Simulation summary

| compound | functional | result |
|---|---|---|
| insertion reaction AlCl + H$_3$Si–F → H$_3$Si–AlCl–F | CCSD(T) at the basis limit | barrier to insertion 67.74 kJ mol⁻¹; reaction energy E$_{rxn}$ -122.50 kJ mol⁻¹ |
| Σ19(331) Rh grain boundary with Si at interstitial site 2, B at interstitial site 3, B at the loose substitutional site and Si at the tight substitutional site in a 2-fold supercell | LDA (CP2K, on a learned potential's structure, grid ry: 600, mesh ang: 28, transmission mesh ang: 130) | RA 0.941 fΩ m² |
| Si-site Ga at the junction of amorphous Ti$_{0.62}$(Si,Ge)0.38 with Si$_{0.5}$Ge$_{0.5}$ (sample no. 3, layer 2, site no. 1, local environment: 1 Ge, 3 Si) | a tunnelling model on HSE06 with spin–orbit coupling | log base 10 of the area-specific contact resistance in Ω cm² -9.02 |
| B jump around site 27 at Si(001)/SiO$_2$ (model B, path Se→Si⁴⁺→O, Se on one O site, Si-O-Si = 153°, 144°) | r2SCAN (VASP, relaxed, arrangements: 8, spin orbit: False) | energy change ΔE of the diffusion jump 1.23 eV |
| a-Ti$_{0.50}$Si$_{0.50}$/Si contact sample #6 with Si-site Ga in the film (site #1, neighbors 2 × Ti, 4 × Si) | r2SCAN (our DFT code, on VASP's structure) | E$_{seg}$ (bulk → site) -0.87 eV; ΔSBH for electrons 0.071 eV |
| a-Ti$_{0.50}$Si$_{0.50}$/Si interface model 26 with B_Si in plane 4 (site 2, 4 Si in the first shell) | HSE06 with spin–orbit coupling | E$_{seg}$ (bulk → site) -1.02 eV; ΔSBH for electrons 0.632 eV |
| As hopping along Se(for Si³⁺)-O-Si⁴⁺ at a Si(110)/SiO2 interface, model A (across 6: Si-O-Si 131°) | HSE06 (CP2K, on a learned potential's structure) | energy change ΔE of the diffusion jump -0.850 eV |
| O/Co(0001) system at an applied strain of -4.5% | r2SCAN (VASP, free layers: 3, k points: 12, layers: 6) | oxygen adsorption energy (θ = 1/4 ML) -2.56 eV; ΔE$_{ads}$(O, 1/4 → 1/2 ML) -1.31 eV |
| a-Ni$_{0.50}$Si$_{0.50}$/Si interface model 1 with Sb_Si in plane 4 (site 1, 4 Si in the first shell) | r2SCAN (VASP, relaxed) | E$_{seg}$ (bulk → site) -0.37 eV; ΔSBH for electrons -0.722 eV; volume expansion caused by the dopant 7.24 Å^3 |
| H$_3$Si-OH molecule | ωB97M-V (PySCF) | BDE(Si–O) 5.264 eV |
| Σ11(113) grain boundary in Cu with substitutional O at the loose site and a vacancy at the tight site in a 3-fold supercell | LDA (CP2K, on a learned potential's structure, mesh ang: 28, transmission mesh ang: 130) | RA 0.536 fΩ m² |
| C-doped Cu Σ13(510) GB (interstitial site 2) | r2SCAN (CP2K, on a learned potential's structure, mesh ang: 28, transmission mesh ang: 130) | RA 0.4 fΩ m² |
| O/Pt(111) system at an applied strain of +2.4% | r2SCAN (our DFT code, cutoff ev: 600, free layers: 2, k points: 12, layers: 4) | oxygen adsorption energy (θ = 1/4 ML) -1.47 eV |
| the insertion of SiHCl into H3Si-SiH2Cl | CCSD(T) at the basis limit | barrier to insertion 11.13 kJ mol⁻¹; reaction energy E$_{rxn}$ -187.94 kJ mol⁻¹; E$_T$ − E$_S$ of the attacking species 148.18 kJ mol⁻¹ |
| Σ19(331) grain boundary in Rh, second form, with O for its tight atom | r2SCAN (VASP, on a learned potential's structure, cutoff ev: 450, mesh ang: 32, semicore: True) | E$_{seg}$ per defect -1.30 eV; specific grain-boundary energy 0.0700 J/m^2 |
| Ru (21$\bar{3}$0) grain boundary with O segregated to interstitial sites 1 and 2 | r2SCAN (our DFT code, on a learned potential's structure, grain ang: 14, mesh ang: 32, relaxed ang: 9) | E$_{seg}$ per defect -2.06 eV; specific grain-boundary energy -0.21 J/m^2 |